ZrRhCuSi2(100) slab in I-4m2, 7.5 Å thick film / DFT-HSE06 (remark: doubtful: it includes the strain energy of another functional's geometry) / surface energy per unit area: 2.25 J/m2
YNiGe2 in Cmcm, (001) surface, 8.3 Å film / DFT-PBEsol / surface energy per unit area: 1.18 J/m2
Y3Cu2Al(110) slab in P4/mmm, 4.9 Å thick film / DFT-r2SCAN / surface energy per unit area: 1.15 J/m2
TiNbMo4Ru2 in R-3m, (10-10) surface, 6.4 Å film / DFT-PBEsol / surface energy per unit area: 2.89 J/m2
Sc3NO3(010) slab in P21/m, 6.3 Å thick film / DFT (LDA) (remark: doubtful: it includes the strain energy of another functional's geometry) / surface energy per unit area: 2.16 J/m2
In2PBi(110) slab in I-42d, 8.9 Å thick film / DFT-r2SCAN / surface energy per unit area: 0.46 J/m2
Zr2RuGa3(10-10) slab in P63/mmc, 4.5 Å thick film / vdW-DF3-opt2 (remark: doubtful: it includes the strain energy of another functional's geometry) / surface energy per unit area: 1.71 J/m2
Ti3Al(100) slab in I4/mmm, 5.9 Å thick film / DFT-r2SCAN / surface energy per unit area: 1.98 J/m2
Ru6Pt in R-3m, (0001) surface, 15.4 Å film / SevenNet-l3i5 (machine-learned potential) / surface energy per unit area: 2.63 J/m2
RbAg3Te2(110) slab in C2/m, 8.7 Å thick film / TM (remark: doubtful: it includes the strain energy of another functional's geometry) / surface energy per unit area: 0.38 J/m2
CsScMnBr6(11-20) slab in P312, 10.2 Å thick film / DFT-PBEsol / surface energy per unit area: 0.16 J/m2
Fr2TlAlF6 in Fm-3m, (110) surface, 12.9 Å film / DFT-PBEsol / surface energy per unit area: 0.25 J/m2